First-principles data

formula  symmetry  system  method  result
TiNb  I4/mmm  -  PBEsol  DOS near E_F (about ±0.2 eV) 1.778 states/eV per atom
PdAl2  Fm-3m  Ca-on-Pd substitution, 7.69% Ca doping  r2SCAN  DOS near E_F (about ±0.4 eV) 0.329 states/eV per atom